First-principles data

Task: estimate the HSE06 ΔSCF on r²SCAN+rVV10 geometries result for a surface O atom (bonded to Si, and to Zr of the adsorbate; 0.2 Å below the adsorbate-free surface's top heavy atom; one of 3 alike) beside the adsorbed product of the step O-H* + (O)2Zr(NMe2)2* → (O)3Zr(NMe2)* + HNMe2 (earlier: Zr(NMe2)4 binds at O-H and loses NMe2 as HNMe2, then the grafted group loses NMe2 as HNMe2 to another O-H) on amorphous SiO2 surface at a coverage of 4.1 OH per nm² (adsorbed at a surface density of 0.69 × 10¹⁴ per cm²) (remark: its lab check passed, but had no case like this; one small patch, and a learned potential made the glass; the surface is metastable, as it has a lower form; the product may have lower forms).
Answer: BE(O 1s) relative to E_vac of the surface prior to adsorption (single-line experimental calibration) 536.89 eV and O 1s binding energy shift relative to the substrate peak -1.28 eV

Q: What does HSE06 ΔSCF on r²SCAN+rVV10 geometries give for an O atom (in C9H21O3Ti; bonded to C and Ti, and to Hf of the surface) of the adsorbed product of the step O-H* + Ti(OiPr)4 → O-Ti(OiPr)3* + iPrOH on amorphous HfO2 surface at a coverage of 6.7 OH per nm² (adsorbed at a surface density of 0.84 × 10¹⁴ per cm²) (remark: its lab check passed, but had no case like this; one small patch, and a learned potential made the glass; the product may have lower forms)?
A: The BE(O 1s) relative to E_vac of the surface prior to adsorption (single-line experimental calibration) is 535.55 eV and the O 1s binding energy shift relative to the substrate peak is 1.20 eV.